According to PET-OMAD-S (machine-learned potential), LuMoN3 (space group Cmcm) has an enthalpy of formation of -0.8 eV/atom.
According to PBEsol, ordered YTa0.5Nb0.5O4 (space group P2) has an isotropic aggregate V_P of 6.204 km s⁻¹, a transverse wave speed c_T in a polycrystalline solid of 3.295 km s⁻¹ and a Debye temperature (elastic) of 478.1 K.
According to HSE03, HfWZn4 (space group F-43m) has a density of states within about 0.2 eV of the Fermi energy of 0.388 states/eV per atom.
At the PBEsol level, Ir2Co4AlGa5 (space group I4/mmm) shows an enthalpy of formation of -0.4 eV/atom.
At the HSE06 level, Ga2BP3 (space group I-4m2) (in the Al2BP3 lattice) shows a computed direct gap E_g,dir of 1.534 eV.
According to r2SCAN, Ag2ZnSiS2Te2 (space group Fmm2) has an enthalpy of formation of -0.3 eV/atom.
At the MACE-MPA-0 (machine-learned potential) level, InZrHf (space group P4/nmm) shows a volume of 23 Å³/atom.
At the r2SCAN level, roquesite (InCuS2) (-3% biaxial (100) strain at constant perpendicular cell length) shows a lowest Γ-point phonon frequency excluding acoustic modes (imaginary reported as negative) of 64.34 cm-1.
According to PET-OMat-S (machine-learned potential), FeHfS2 (space group P-31m) (remark: not the ground state) has a volume of 16 Å³/atom.
According to SevenNet-0 (machine-learned potential), ordered Cd0.75Zn0.25S0.75Te0.25 (space group Pm) has a lowest Γ-point phonon frequency excluding acoustic modes (imaginary reported as negative) of 43.20 cm-1.
At the EAM (force field) level, Pd5Mo (space group P-62m) shows a C44 of 27.60 GPa, a Hill-averaged Poisson ratio of 0.393, an isotropic aggregate V_P of 4.350 km s⁻¹, a transverse wave speed c_T in a polycrystalline solid of 1.827 km s⁻¹ and a Debye temperature (elastic) of 247.5 K.
According to MVS, SrO2 (space group Cmcm) has a computed direct gap E_g,dir of 3.480 eV.